Calculated properties

compound, space group, method, formation enthalpy [eV atom⁻¹]
yttrium hafnium boride (Y2HfB6), #166, rev-vdW-DF2, -0.74